First-principles data

* cubic Y2O3 (Ia-3), Ge on Y's site next to interstitial H, charge 0, C1 symmetry, local vibrational mode: the highest of 3, mainly a stretch of O-H: PBEsol at r2SCAN's lattice (remark: rough, as the stretch pulls hard on its neighbours) harmonic vibrational frequency 2911 1/cm
* gas-phase dissociation NbCl5(OMe2) → NbCl4(OMe2) + Cl: ωB97M-V//ωB97X-D3(BJ) (remark: not checked against measurements) 0 K bond dissociation energy 2.69 eV
* clean (10-10) surface of AlN, C atom (bonded to 3 H and C; C-C 1.53 Å; one of 3 alike) of intact adsorbed SiH3(NiPr2), at a coverage of 1.08/nm²: r2SCAN+rVV10 (remark: at best metastable, as a reacted form is lower) C–H bond length 1.09 Å, vertical distance above the highest heavy atom of the adsorbate-free surface 3.7 Å
* reaction CH3CH(CH2)CH3* → CH3C(CH2)CH3* + H* on Al-terminated θ-CuAl2(001) precovered with 2.7 (Cp) per nm², simulation cell of 1.83 nm² in the surface plane: optB88-vdW//rev-vdW-DF2 (remark: the same calculation in rev-vdW-DF2 missed its lab check on clean surfaces' barriers; the layer rearranges into a higher form than its reference, and a lower one may exist) activation energy from the adsorbed reactant 1.21 eV, activation energy of the reverse reaction from the separately adsorbed products 1.28 eV
* OH-terminated bixbyite In2O3(111) with a bridging OH density of 3.4 nm⁻², C atom (in C4H13N2OSn; bonded to 3 H and N; one of 4 alike) of the adsorbed product of the step O-Sn(NMe2)3* + H2O → O-Sn(NMe2)2(OH)* + HNMe2 (earlier: Sn(NMe2)4 binds at O-H and loses NMe2 as HNMe2), at a coverage of 0.56/nm²: r2SCAN ΔSCF on r2SCAN+rVV10 geometries (remark: not checked against measurements; the product may have lower forms) carbon 1s binding energy minus that of carbon bonded to 3 hydrogen atoms and one nitrogen atom in gaseous Sn(NMe2)4 -1.23 eV, initial-state C 1s binding-energy shift vs. C bound to 3 H and N in gas-phase TDMASn -0.21 eV, ΔEFS, final-state part of the C 1s CLS referenced to C bound to 3 H and N in gaseous Sn(N(CH3)2)4 -1.02 eV
* bare Ir(111), ordered monolayer of the carboxylic acid C11H5F17O2 (R-COOH → RCOO* + ½ H2, R = 1H,1H,2H,2H-perfluorodecyl), 2.62 molecules per nm², 1 per cell: optB88-vdW on rev-vdW-DF2 geometries (remark: not checked against measurements; noisy by about 0.05 eV) work function of the unfunctionalized surface 5.78 eV
* bare (110) surface of NiAl, ordered monolayer of the carboxylic acid C13H26O2 (R-COOH → RCOO* + ½ H2, R = dodecyl): r2SCAN+rVV10 on rev-vdW-DF2 geometries (remark: this kind of calculation missed its lab check) surface coverage giving the lowest energy per molecule, out of 3.46 and 4.33 4.33 molecules/nm²
* Nb2N (P-31m), Os on Nb's site, rich limits set by the pure elements or spontaneous vacancies, ignoring other compounds: r2SCAN (remark: not checked against measurements) solution energy of Os under Nb-rich conditions, relative to bulk Os 2.70 eV, solution energy of Os under N-rich conditions, relative to bulk Os 1.13 eV
* indium antimonide-I, point defect Sr_In: DD-RSH-CAM (remark: an unsure finite-size correction; spin-orbit coupling matters here, and is left out; may be too deep; this method missed its lab check) acceptor ionization energy (0/-) 0.14 eV, Ec − ε(0/-) 0.30 eV
* O-site Cl dopant in a-InGaZnO4 (270 K/ps quench): r2SCAN (remark: a learned potential made the glass; not checked against measurements; a lower hop is often missed; one hop doesn't show how mobile it is; the sites that gave a value needn't be typical) σ over sites of the minimum single-hop migration barrier, Cl at q = +1 0.69 eV
* first-order saddle point in the aqueous H3O⁺ acid hydrolysis of the Si-Ge bond of the SiH3-GeH3 cluster modelling SiGe, 3 further explicit waters, etchant at 1 mol/L, direct path with no adduct; at this point: Si-O forms, Si-Ge breaks and 2 H transfers: B3LYP-D4/C-PCM Si-Ge bond distance (bond to the leaving group) 3.050 Å, imaginary frequency (absolute value) 567 1/cm, Si-O distance (forming bond) 1.772 Å, attack angle relative to the bond to the leaving group 175 deg
* m-zirconia, H_i-La_Zr complex, lowest formation energy configuration for each q: DD-r2SCAN (remark: not checked against measurements) ε(0/2-) − Ev 4.50 eV, d(ET − EV)/dp, 0/-2 level -2 meV/GPa, pressure derivative of the (0/-2) level depth below the conduction-band minimum 4 meV/GPa
* monoclinic hafnium oxide (P21/c), S_O-Ba_Hf complex, charge +1, spin 1/2, on the O site with 3 Hf at a mean 2.08 Å, about C1 symmetry, nucleus: Hf with 6 O at 2.02 to 2.22 Å and 1 S at 2.48 Å, 2.48 Å from the atom with the most spin: PBEsol on HSE06 geometries (remark: this charge is never the stable one) N↑ − N↓ in the atom's Voronoi cell 0.009 electrons
* α-cristobalite SiO2(101) with 4.9 single silanols per nm², band of the C-C stretch of CH bonded to two C and Hf (the lower in wavenumber of 2 such; 2 modes per cell) at the reacting site before the step O-Hf(C5H5)2Cl* + H2O → O-Hf(C5H5)2(OH)* + HCl (earlier: HfCp2Cl2 binds at O-H and loses Cl as HCl), 1.6 nm² cell: rev-vdW-DF2 (remark: not checked against measurements) integrated IR absorption intensity per cell, polarised along the surface normal 1.5 km/mol
* the reaction CH3CH2OH* → CH3CHOH* + H* on Rh(111) precovered with 1.9 (Cp) per nm², 1.57 nm² cell: rev-vdW-DF2 length of the breaking C-H bond in the transition state 1.54 Å, magnitude of the TS imaginary frequency with the slab atoms held fixed 864 1/cm, transition-state net Bader charge of the adsorbate -0.03 e, zero-point energy contribution to the forward activation barrier -0.18 eV
* monolayer puckered SnSe (free-standing) containing Ga_Sn: r2SCAN+rVV10 + spin-orbit coupling (remark: one charge is never the lowest in HSE06 (negative U); such values missed their lab check) ε(+/0) − Ev 0.62 eV, donor ionization energy (+/0) 0.68 eV, (+1/0) transition level referenced to vacuum -4.03 eV, acceptor ionization energy (0/-) 0.60 eV, Ec − ε(0/-) 0.70 eV, (0/-1) transition level referenced to vacuum -4.04 eV